Within r2SCAN+rVV10, Bi2MoO6(110) (Pca21) on a Si(100) (Fd-3m) substrate, fit 2 is found to have a work of separation of 1.31 J/m², a shortest distance across of 1.65 Å and an interface dipole of -0.670 eV. TiN(100) (Fm-3m) on an AgInO2(01-12) (R-3m) substrate was studied in r2SCAN+rVV10 (remark: this method failed a lab check: work of separation), where its work of separation equals 1.42 J/m². Within r2SCAN+rVV10 with HSE06 band edges, InOCl on CdI2 (remark: this method failed a lab check: barrier for holes) is found to have a hole barrier from the lower sheet into the upper of 2.08 eV. 1L-PtSTe/1L-PdS2 was studied in r2SCAN+rVV10, where its binding energy equals 15.9 meV/Å², its spacing equals 3.46 Å and its interface dipole equals -0.0506 eV. LaRh(010) (Cmcm) on a TaNi3(001) (Pmmn) substrate was studied in r2SCAN+rVV10, where its work of separation equals 2.79 J/m², its shortest distance across equals 2.66 Å and its contact potential equals -2.09 eV. the junction between β-Al1.5Ga0.5O3 and β-Al1.5In0.5O3, coherently strained to (001)-oriented β-Al0.75Ga1.25O3 was studied in a dielectric-dependent hybrid + spin-orbit coupling, where its electron barrier from the first layer into the second equals -0.554 eV, its computed first layer's gap equals 6.83 eV and its computed second layer's gap equals 6.15 eV. Within r2SCAN+rVV10, the Cd(0001)–NaTaO3(010) interface is found to have a spacing of 2.45 Å. Within DFT-r2SCAN, Hf2N3Ti (space group No. 139) is found to have a shear modulus of 168 GPa and a Young's modulus of 418 GPa.